{"compound": "Bi₈NiO₂₈Si₇", "space_group": "No. 1", "method": "r2SCAN", "density [g cm⁻³]": 6.58, "E_compound − E_competing phases [meV atom⁻¹]": 76, "cohesive energy per atom [eV per atom]": 5.14}
{"compound": "NiAs-type aluminium arsenide", "space_group": "No. 194", "expt.": "AlAs (F-43m): cohesive energy = 3.78 eV per atom; AlAs (cubic, F-43m): density = 3.76 g/cm³ (300 K)", "method": "r²SCAN+rVV10", "density [g cm⁻³]": 4.71, "E_compound − E_competing phases [meV atom⁻¹]": 288, "cohesive energy per atom [eV per atom]": 3.72, "density of states at the Fermi level [per eV per atom]": 0.14}
{"compound": "Er5Si3", "space_group": "P63/mcm", "expt.": "density = 8.267 g/cm³ (X-ray)", "method": "r2SCAN", "density [g cm⁻³]": 8.12, "E_compound − E_competing phases [meV atom⁻¹]": -57, "density of states at the Fermi level [per eV per atom]": 0.47}
{"compound": "As₁₆S₁₇", "space_group": "No. 3", "method": "r²SCAN+rVV10", "density [g cm⁻³]": 3.37, "E_compound − E_competing phases [meV atom⁻¹]": 26, "cohesive energy per atom [eV per atom]": 3.21}